* Al₆InN₇ (#166), P = 6 GPa: BLYP electron effective mass 0.73 m0
* VSiCSn (#156): DFT (PBE) E_form 0.71 eV atom⁻¹
* L21 LuCu₂In: DFT (PBEsol) calculated bandgap 0.00 eV
* ordered MgS₀.₂₅Se₀.₂₅Te₀.₅ (#111): DFT-LDA cell volume per atom 27.6 Å³/atom
* In2Ga2NAs3 (Pm): DFT (PBEsol) ρ 5.830 g/cm^3, ⟨dNN⟩ 2.284 Å, a 5.465 Å, length of lattice vector b 3.911 Å, length of lattice vector c 8.102 Å, β (conventional cell) 90.43 °
* LiNbO3-type MnTiO₃: DFT (PBE) (remark: not the ground state) E_form -2.57 eV atom⁻¹ [experimental value: MnTiO3 (R-3): formation enthalpy = -1355.6 kJ/mol, or -2.81 eV/atom (298 K)]
* KFe₂As₂ (#139): DFT-LDA total magnetic moment per atom 0.27 μ_B/atom
* ordered W₀.₇₅Mo₀.₂₅N (#156): PET-OMat-S (machine-learned potential) G_VRH 77.95 GPa, E_VRH 214.5 GPa, elastic stiffness c11 367.4 GPa, elastic stiffness c12 231.1 GPa, elastic stiffness c13 196.9 GPa, elastic stiffness c33 677.1 GPa